We ran PBEsol on ThBe2Si2 [I4/mmm, tetragonal] and found that its logarithmic mean energy of the phonons that couple is 19.5 meV, its London penetration depth without defects is 48 nm, its coherence length without defects is 218 nm, its spread of the superconducting gap over the Fermi surface is 59 % and its product of λ and the phonons' mean square energy is 498 meV².
We ran PBEsol on Hf3Nb3H [Pmm2, orthorhombic] and found that its logarithmic mean energy of the phonons that couple is 10.6 meV, its London penetration depth without defects is 56 nm, its coherence length without defects is 20 nm, its spread of the superconducting gap over the Fermi surface is 35 % and its product of λ and the phonons' mean square energy is 424 meV².
We ran PBEsol on Ti5Tc2Zn [P4/mmm, tetragonal] and found that its logarithmic mean energy of the phonons that couple is 17.0 meV, its London penetration depth without defects is 66 nm, its coherence length without defects is 46 nm, its spread of the superconducting gap over the Fermi surface is 92 % and its product of λ and the phonons' mean square energy is 295 meV².
When ThRh4Si6 [P-6m2, hexagonal] is calculated with PBEsol, the logarithmic mean energy of the phonons that couple is 11.7 meV, the London penetration depth without defects is 81 nm, the coherence length without defects is 115 nm, the spread of the superconducting gap over the Fermi surface is 45 % and the product of λ and the phonons' mean square energy is 234 meV².
We ran PBEsol on IrAl3 [Pm-3n, cubic] and found that its logarithmic mean energy of the phonons that couple is 19.6 meV and its product of λ and the phonons' mean square energy is 140 meV².
When BaGe2 [P-3m1, trigonal] is calculated with PBEsol, the logarithmic mean energy of the phonons that couple is 13.4 meV and the product of λ and the phonons' mean square energy is 50 meV².
We ran PBEsol on PdAg3 [Pm-3m, cubic] and found that its logarithmic mean energy of the phonons that couple is 12.9 meV and its product of λ and the phonons' mean square energy is 25 meV².
We ran PBEsol on HfRhSi [Pnma, orthorhombic] and found that its logarithmic mean energy of the phonons that couple is 16.6 meV, its London penetration depth without defects is 84 nm, its coherence length without defects is 88 nm, its spread of the superconducting gap over the Fermi surface is 35 % and its product of λ and the phonons' mean square energy is 283 meV².
We ran PBEsol on RaPdHgIn2 [I4mm, tetragonal] and found that its logarithmic mean energy of the phonons that couple is 6.3 meV, its London penetration depth without defects is 51 nm, its coherence length without defects is 364 nm, its spread of the superconducting gap over the Fermi surface is 22 % and its product of λ and the phonons' mean square energy is 44 meV².
When La2Mg [I4/mmm] is calculated with PBEsol, the logarithmic mean energy of the phonons that couple is 6.8 meV, the London penetration depth without defects is 64 nm, the coherence length without defects is 64 nm, the spread of the superconducting gap over the Fermi surface is 32 % and the product of λ and the phonons' mean square energy is 69 meV².
When Ra2Pt [R-3m, rhombohedral] is calculated with PBEsol, the logarithmic mean energy of the phonons that couple is 5.3 meV and the product of λ and the phonons' mean square energy is 6 meV².
We ran PBEsol on LiMg2Zr [P4/mmm, tetragonal] and found that its logarithmic mean energy of the phonons that couple is 11.8 meV, its London penetration depth without defects is 55 nm, its coherence length without defects is 151 nm, its spread of the superconducting gap over the Fermi surface is 89 % and its product of λ and the phonons' mean square energy is 161 meV².
When Rh3InPbS2 [R-3m, rhombohedral] is calculated with PBEsol, the logarithmic mean energy of the phonons that couple is 14.2 meV and the product of λ and the phonons' mean square energy is 102 meV².
When TiAs [Fm-3m, cubic] is calculated with PBEsol, the logarithmic mean energy of the phonons that couple is 15.8 meV, the London penetration depth without defects is 51 nm, the coherence length without defects is 68 nm, the spread of the superconducting gap over the Fermi surface is 89 % and the product of λ and the phonons' mean square energy is 254 meV².
We ran PBEsol on Ti6AuBi [Pm-3, cubic] and found that its logarithmic mean energy of the phonons that couple is 20.0 meV, its London penetration depth without defects is 79 nm, its coherence length without defects is 926 nm and its product of λ and the phonons' mean square energy is 203 meV².
When BaPd2As4 [I4/mmm, tetragonal] is calculated with PBEsol, the logarithmic mean energy of the phonons that couple is 6.3 meV, the London penetration depth without defects is 82 nm, the coherence length without defects is 287 nm, the spread of the superconducting gap over the Fermi surface is 70 % and the product of λ and the phonons' mean square energy is 93 meV².
When LaMg2 [P6_3/mmc, hexagonal] is calculated with PBEsol, the logarithmic mean energy of the phonons that couple is 7.0 meV, the London penetration depth without defects is 118 nm, the coherence length without defects is 22 nm, the spread of the superconducting gap over the Fermi surface is 23 % and the product of λ and the phonons' mean square energy is 117 meV².
When Ti3Al [P6_3/mmc, hexagonal] is calculated with PBEsol, the logarithmic mean energy of the phonons that couple is 21.9 meV and the product of λ and the phonons' mean square energy is 125 meV².
When LaY [P6_3/mmc, hexagonal] is calculated with PBEsol, the logarithmic mean energy of the phonons that couple is 9.2 meV, the London penetration depth without defects is 73 nm, the coherence length without defects is 62 nm, the spread of the superconducting gap over the Fermi surface is 42 % and the product of λ and the phonons' mean square energy is 87 meV².
When Rh4Cd3Sn [Im-3m, cubic] is calculated with PBEsol, the logarithmic mean energy of the phonons that couple is 12.9 meV and the product of λ and the phonons' mean square energy is 25 meV².
When TlPbSe2 [Cmmm, orthorhombic] is calculated with PBEsol, the logarithmic mean energy of the phonons that couple is 6.9 meV, the London penetration depth without defects is 90 nm, the coherence length without defects is 41 nm and the spread of the superconducting gap over the Fermi surface is 72 %.
When PaAsO [P4/nmm] is calculated with PBEsol, the logarithmic mean energy of the phonons that couple is 16.6 meV and the product of λ and the phonons' mean square energy is 73 meV².
We ran PBEsol on SrAu2GaSi [P4/nmm, tetragonal] and found that its logarithmic mean energy of the phonons that couple is 8.1 meV, its London penetration depth without defects is 49 nm, its coherence length without defects is 499 nm, its spread of the superconducting gap over the Fermi surface is 29 % and its product of λ and the phonons' mean square energy is 112 meV².
We ran PBEsol on Lu2RuTl [P4/mmm] and found that its logarithmic mean energy of the phonons that couple is 9.4 meV and its product of λ and the phonons' mean square energy is 36 meV².